Simulation summary

crystal	theory	remark	vacancy-mediated migration barrier of substitutional Ni on Cu sites along [1-10], as an Ni–vacancy pair [eV]	vacancy-mediated migration barrier of substitutional Ni on Cu sites along [11-4], as an Ni–vacancy pair [eV]	migration energy of the Ni interstitial or interstitialcy along [1-10] [eV]	migration energy of the Ni interstitial or interstitialcy along [11-4] [eV]
Ni diffusion along the Σ9 (221)[1-10] symmetric tilt grain boundary in fcc Cu	DFT-PBEsol	the same calculation in r2SCAN missed its lab check	0.47	0.47	0.40	0.52